Computed values

ScZr₄B₆C₂ (No. 166) by DFT (r2SCAN) -> ρph(300 K) along the best-conducting direction (r2SCAN) 13.11 μΩ-cm, maximum-to-minimum directional resistivity ratio from the r²SCAN functional 1.03, phonon-limited resistivity at 77 K from the Ziman formula (r2SCAN) 0.54 μΩ-cm, temperature coefficient of resistivity (TCR) due to electron-phonon scattering at 300 K 0.528 % per K, Drude relaxation time at 300 K (r2SCAN) 30.2 fs, Drude plasma frequency calculated with r2SCAN 3.48 eV
Ti3Be4C5 (R-3m) by DFT (r2SCAN) -> ρph(300 K) along the best-conducting direction (r2SCAN) 13.21 μΩ-cm, maximum-to-minimum directional resistivity ratio from the r²SCAN functional 1.55, phonon-limited resistivity at 77 K from the Ziman formula (r2SCAN) 0.53 μΩ-cm, temperature coefficient of resistivity (TCR) due to electron-phonon scattering at 300 K 0.550 % per K, Drude relaxation time at 300 K (r2SCAN) 26.0 fs, Drude plasma frequency calculated with r2SCAN 3.54 eV
Ca₂Cu₉Au (No. 65) by DFT (r2SCAN) -> ρph(300 K) along the best-conducting direction (r2SCAN) 4.85 μΩ-cm, maximum-to-minimum directional resistivity ratio from the r²SCAN functional 1.99, phonon-limited resistivity at 77 K from the Ziman formula (r2SCAN) 1.21 μΩ-cm, temperature coefficient of the phonon-limited resistivity at 300 K in r2SCAN 0.356 % per K, Drude relaxation time at 300 K (r2SCAN) 18.7 fs, Drude plasma frequency calculated with r2SCAN 6.13 eV
Ag₅Pb₂O₆ (No. 162) by DFT (r2SCAN) -> ρph(300 K) along the best-conducting direction (r2SCAN) 41.20 μΩ-cm, maximum-to-minimum directional resistivity ratio from the r²SCAN functional 1.91, phonon-limited resistivity at 77 K from the Ziman formula (r2SCAN) 5.54 μΩ-cm, temperature coefficient of the phonon-limited resistivity at 300 K in r2SCAN 0.414 % per K, electron mean free time in the Drude model at 300 K 17.0 fs, Drude plasma frequency calculated with r2SCAN 2.43 eV
LaSc₂O₄ (No. 63) by DFT (r2SCAN) -> ρph(300 K) along the best-conducting direction (r2SCAN) 26.39 μΩ-cm, maximum-to-minimum directional resistivity ratio from the r²SCAN functional 5.77, phonon-limited resistivity at 77 K from the Ziman formula (r2SCAN) 4.75 μΩ-cm, temperature coefficient of the phonon-limited resistivity at 300 K in r2SCAN 0.430 % per K, Drude relaxation time at 300 K (r2SCAN) 10.6 fs, Drude plasma frequency calculated with r2SCAN 2.86 eV
DyNiSi (No. 62) by DFT (r2SCAN) -> ρph(300 K) along the best-conducting direction (r2SCAN) 31.86 μΩ-cm, maximum-to-minimum directional resistivity ratio from the r²SCAN functional 2.31, resistivity due to phonon scattering at 77 K, calculated with Ziman's formula 8.06 μΩ-cm, temperature coefficient of the phonon-limited resistivity at 300 K in r2SCAN 0.363 % per K, Drude relaxation time at 300 K (r2SCAN) 8.3 fs, Drude plasma frequency calculated with r2SCAN 3.44 eV
DyMg₂Rh₃ (No. 164) by DFT (r2SCAN) -> ρph(300 K) along the best-conducting direction (r2SCAN) 6.47 μΩ-cm, maximum-to-minimum directional resistivity ratio from the r²SCAN functional 1.01, phonon-limited resistivity at 77 K from the Ziman formula (r2SCAN) 1.15 μΩ-cm, temperature coefficient of the phonon-limited resistivity at 300 K in r2SCAN 0.356 % per K, Drude relaxation time at 300 K (r2SCAN) 27.5 fs, Drude plasma frequency calculated with r2SCAN 5.23 eV
Co2Al9 (P21/c) by DFT (r2SCAN) -> ρph(300 K) along the best-conducting direction (r2SCAN) 18.29 μΩ-cm
ErMgHg₂ (No. 225) by DFT (r2SCAN) -> ρph(300 K) along the best-conducting direction (r2SCAN) 9.78 μΩ-cm, maximum-to-minimum directional resistivity ratio from the r²SCAN functional 1.00, phonon-limited resistivity at 77 K from the Ziman formula (r2SCAN) 2.11 μΩ-cm, temperature coefficient of the phonon-limited resistivity at 300 K in r2SCAN 0.343 % per K, Drude relaxation time at 300 K (r2SCAN) 13.2 fs, Drude plasma frequency calculated with r2SCAN 6.15 eV
BaCo₂Al₉ (No. 191) by DFT (r2SCAN) -> ρph(300 K) along the best-conducting direction (r2SCAN) 8.92 μΩ-cm, maximum-to-minimum directional resistivity ratio from the r²SCAN functional 2.36, phonon-limited resistivity at 77 K from the Ziman formula (r2SCAN) 1.70 μΩ-cm, temperature coefficient of the phonon-limited resistivity at 300 K in r2SCAN 0.393 % per K, Drude relaxation time at 300 K (r2SCAN) 34.0 fs, Drude plasma frequency calculated with r2SCAN 3.15 eV
SrC₆F (No. 194) by DFT (r2SCAN) -> ρph(300 K) along the best-conducting direction (r2SCAN) 5.92 μΩ-cm, maximum-to-minimum directional resistivity ratio from the r²SCAN functional 14.67, phonon-limited resistivity at 77 K from the Ziman formula (r2SCAN) 1.02 μΩ-cm, Drude relaxation time at 300 K (r2SCAN) 24.0 fs, r2SCAN square-wire resistivity ρ (w = 8 nm, T = 300 K) 13.8 μΩ-cm
LiRh2As (Fm-3m) by DFT (r2SCAN) -> ρph(300 K) along the best-conducting direction (r2SCAN) 16.83 μΩ-cm, maximum-to-minimum directional resistivity ratio from the r²SCAN functional 1.00, phonon-limited resistivity at 77 K from the Ziman formula (r2SCAN) 2.73 μΩ-cm, temperature coefficient of the phonon-limited resistivity at 300 K in r2SCAN 0.361 % per K, Drude relaxation time at 300 K (r2SCAN) 18.2 fs, Drude plasma frequency calculated with r2SCAN 4.00 eV
ZrRhSn (F-43m) by DFT (r2SCAN) -> ρph(300 K) along the best-conducting direction (r2SCAN) 108.01 μΩ-cm, maximum-to-minimum directional resistivity ratio from the r²SCAN functional 1.00, phonon-limited resistivity at 77 K from the Ziman formula (r2SCAN) 19.72 μΩ-cm, temperature coefficient of the phonon-limited resistivity at 300 K in r2SCAN 0.352 % per K, Drude relaxation time at 300 K (r2SCAN) 3.4 fs, Drude plasma frequency calculated with r2SCAN 3.63 eV
ErHg₃ (No. 194) by DFT (r2SCAN) -> ρph(300 K) along the best-conducting direction (r2SCAN) 24.51 μΩ-cm
Ti₅HgB₈ (No. 47) by DFT (r2SCAN) -> ρph(300 K) along the best-conducting direction (r2SCAN) 20.19 μΩ-cm
NbVB2 (Amm2) by DFT (r2SCAN) -> ρph(300 K) along the best-conducting direction (r2SCAN) 10.62 μΩ-cm, maximum-to-minimum directional resistivity ratio from the r²SCAN functional 1.51, resistivity due to phonon scattering at 77 K, calculated with Ziman's formula 0.62 μΩ-cm, temperature coefficient of the phonon-limited resistivity at 300 K in r2SCAN 0.466 % per K, Drude relaxation time at 300 K (r2SCAN) 23.2 fs, Drude plasma frequency calculated with r2SCAN 4.16 eV
Hf₄Si₃AsTe₄ (No. 111) by DFT (r2SCAN) -> ρph(300 K) along the best-conducting direction (r2SCAN) 12.12 μΩ-cm, maximum-to-minimum directional resistivity ratio from the r²SCAN functional 22.93, phonon-limited resistivity at 77 K from the Ziman formula (r2SCAN) 2.24 μΩ-cm, temperature coefficient of the phonon-limited resistivity at 300 K in r2SCAN 0.387 % per K, Drude relaxation time at 300 K (r2SCAN) 24.5 fs, Drude plasma frequency calculated with r2SCAN 3.35 eV
In₆GaSnO₁₂ (No. 148) by DFT (r2SCAN) -> ρph(300 K) along the best-conducting direction (r2SCAN) 13.43 μΩ-cm, maximum-to-minimum directional resistivity ratio from the r²SCAN functional 1.02, resistivity due to phonon scattering at 77 K, calculated with Ziman's formula 0.45 μΩ-cm, temperature coefficient of the phonon-limited resistivity at 300 K in r2SCAN 0.533 % per K, Drude relaxation time at 300 K (r2SCAN) 42.2 fs, Drude plasma frequency calculated with r2SCAN 2.93 eV
NaSrCaAu2 (P42/mnm) by DFT (r2SCAN) -> ρph(300 K) along the best-conducting direction (r2SCAN) 23.14 μΩ-cm, maximum-to-minimum directional resistivity ratio from the r²SCAN functional 1.27, phonon-limited resistivity at 77 K from the Ziman formula (r2SCAN) 5.81 μΩ-cm, temperature coefficient of the phonon-limited resistivity at 300 K in r2SCAN 0.343 % per K, Drude relaxation time at 300 K (r2SCAN) 19.5 fs, Drude plasma frequency calculated with r2SCAN 3.06 eV
ScHf₃Be₄Ge₄ (No. 187) by DFT (r2SCAN) -> ρph(300 K) along the best-conducting direction (r2SCAN) 14.85 μΩ-cm, maximum-to-minimum directional resistivity ratio from the r²SCAN functional 1.26, phonon-limited resistivity at 77 K from the Ziman formula (r2SCAN) 1.97 μΩ-cm, temperature coefficient of the phonon-limited resistivity at 300 K in r2SCAN 0.395 % per K, Drude relaxation time at 300 K (r2SCAN) 20.5 fs, Drude plasma frequency calculated with r2SCAN 3.87 eV
SrCuSi (P63/mmc) by DFT (r2SCAN) -> ρph(300 K) along the best-conducting direction (r2SCAN) 15.16 μΩ-cm, maximum-to-minimum directional resistivity ratio from the r²SCAN functional 28.35, phonon-limited resistivity at 77 K from the Ziman formula (r2SCAN) 3.30 μΩ-cm, temperature coefficient of the phonon-limited resistivity at 300 K in r2SCAN 0.369 % per K, electron mean free time in the Drude model at 300 K 9.3 fs, Drude plasma frequency calculated with r2SCAN 4.85 eV
AcNiGe3 (I4mm) by DFT (r2SCAN) -> ρph(300 K) along the best-conducting direction (r2SCAN) 10.66 μΩ-cm, maximum-to-minimum directional resistivity ratio from the r²SCAN functional 3.56, phonon-limited resistivity at 77 K from the Ziman formula (r2SCAN) 2.31 μΩ-cm, temperature coefficient of the phonon-limited resistivity at 300 K in r2SCAN 0.358 % per K, Drude relaxation time at 300 K (r2SCAN) 15.7 fs, Drude plasma frequency calculated with r2SCAN 4.71 eV
Lu₆RhN₄ (No. 139) by DFT (r2SCAN) -> ρph(300 K) along the best-conducting direction (r2SCAN) 12.00 μΩ-cm, maximum-to-minimum directional resistivity ratio from the r²SCAN functional 24.61, phonon-limited resistivity at 77 K from the Ziman formula (r2SCAN) 2.24 μΩ-cm, temperature coefficient of the phonon-limited resistivity at 300 K in r2SCAN 0.413 % per K, electron mean free time in the Drude model at 300 K 23.0 fs, Drude plasma frequency calculated with r2SCAN 3.47 eV
NaSrTa2O6 (R-3) by DFT (r2SCAN) -> ρph(300 K) along the best-conducting direction (r2SCAN) 18.13 μΩ-cm, maximum-to-minimum directional resistivity ratio from the r²SCAN functional 1.02, phonon-limited resistivity at 77 K from the Ziman formula (r2SCAN) 1.37 μΩ-cm, temperature coefficient of the phonon-limited resistivity at 300 K in r2SCAN 0.476 % per K, Drude relaxation time at 300 K (r2SCAN) 20.3 fs, Drude plasma frequency calculated with r2SCAN 3.62 eV
SrCu₉Au₄ (No. 140) by DFT (r2SCAN) -> ρph(300 K) along the best-conducting direction (r2SCAN) 9.10 μΩ-cm
DyGaSb2 (C2221) by DFT (r2SCAN) -> ρph(300 K) along the best-conducting direction (r2SCAN) 21.88 μΩ-cm, maximum-to-minimum directional resistivity ratio from the r²SCAN functional 8.14, resistivity due to phonon scattering at 77 K, calculated with Ziman's formula 5.92 μΩ-cm, temperature coefficient of the phonon-limited resistivity at 300 K in r2SCAN 0.349 % per K, Drude relaxation time at 300 K (r2SCAN) 12.2 fs, Drude plasma frequency calculated with r2SCAN 3.60 eV
Dy₂IrAg (No. 225) by DFT (r2SCAN) -> ρph(300 K) along the best-conducting direction (r2SCAN) 14.80 μΩ-cm, maximum-to-minimum directional resistivity ratio from the r²SCAN functional 1.00, phonon-limited resistivity at 77 K from the Ziman formula (r2SCAN) 3.17 μΩ-cm, temperature coefficient of the phonon-limited resistivity at 300 K in r2SCAN 0.343 % per K, Drude relaxation time at 300 K (r2SCAN) 13.0 fs, Drude plasma frequency calculated with r2SCAN 5.05 eV
MoTc2Si (P4/mmm) by DFT (r2SCAN) -> ρph(300 K) along the best-conducting direction (r2SCAN) 20.18 μΩ-cm, maximum-to-minimum directional resistivity ratio from the r²SCAN functional 2.68, phonon-limited resistivity at 77 K from the Ziman formula (r2SCAN) 3.65 μΩ-cm, temperature coefficient of the phonon-limited resistivity at 300 K in r2SCAN 0.368 % per K, Drude relaxation time at 300 K (r2SCAN) 6.0 fs, Drude plasma frequency calculated with r2SCAN 5.63 eV
PaUTi (No. 164) by DFT (r2SCAN) -> ρph(300 K) along the best-conducting direction (r2SCAN) 36.59 μΩ-cm, maximum-to-minimum directional resistivity ratio from the r²SCAN functional 1.16, phonon-limited resistivity at 77 K from the Ziman formula (r2SCAN) 6.64 μΩ-cm, temperature coefficient of the phonon-limited resistivity at 300 K in r2SCAN 0.360 % per K, Drude relaxation time at 300 K (r2SCAN) 18.1 fs, Drude plasma frequency calculated with r2SCAN 2.59 eV
CaNiGe₂ (No. 63) by DFT (r2SCAN) -> ρph(300 K) along the best-conducting direction (r2SCAN) 16.22 μΩ-cm, maximum-to-minimum directional resistivity ratio from the r²SCAN functional 2.06, phonon-limited resistivity at 77 K from the Ziman formula (r2SCAN) 3.80 μΩ-cm, temperature coefficient of the phonon-limited resistivity at 300 K in r2SCAN 0.356 % per K, Drude relaxation time at 300 K (r2SCAN) 9.4 fs, Drude plasma frequency calculated with r2SCAN 4.88 eV
inverse perovskite Lu₃InN by DFT (r2SCAN) -> ρph(300 K) along the best-conducting direction (r2SCAN) 22.89 μΩ-cm, maximum-to-minimum directional resistivity ratio from the r²SCAN functional 1.00, phonon-limited resistivity at 77 K from the Ziman formula (r2SCAN) 3.73 μΩ-cm, temperature coefficient of the phonon-limited resistivity at 300 K in r2SCAN 0.377 % per K, Drude relaxation time at 300 K (r2SCAN) 18.7 fs, Drude plasma frequency calculated with r2SCAN 3.38 eV
Pd₂AuZn (No. 123) by DFT (r2SCAN) -> ρph(300 K) along the best-conducting direction (r2SCAN) 3.24 μΩ-cm, maximum-to-minimum directional resistivity ratio from the r²SCAN functional 1.23, phonon-limited resistivity at 77 K from the Ziman formula (r2SCAN) 0.65 μΩ-cm, temperature coefficient of the phonon-limited resistivity at 300 K in r2SCAN 0.350 % per K, electron mean free time in the Drude model at 300 K 34.0 fs, Drude plasma frequency calculated with r2SCAN 6.45 eV